Simulation summary

Task: estimate the B3LYP-D4/C-PCM result for the aqueous cleavage of the Si-O bond of Si(OH)2F-OSiH3 (a cluster model of SiO2) by OH⁻ (6 further explicit waters, etchant at 1 mol/L, associative path) (remark: this method missed its lab check).
Answer: Gibbs energy rise at 25 °C (between the two points that set ωB97M-V's barrier) 68.9 kJ/mol